[DFT-PBE] fluorite-type PtSn2 (Fm-3m), under biaxial strain of -1.6% in the (001) plane: min. optical phonon freq. at Γ (imag. as negative) = 124.0 1/cm
[DFT-r2SCAN] β-GeBr4, under biaxial strain of +4.5% in the (001) plane: calculated electronic band gap = 3.38 eV
[rev-vdW-DF2] PtReSe4 (P3m1), pressure: 3 GPa: volume change = -5.795 %
[DFT-PBEsol] RbLaSn2O6 (P4/mmm) (remark: without LO-TO splitting): highest phonon wavenumber at q = 0 (without LO–TO splitting) = 711 1/cm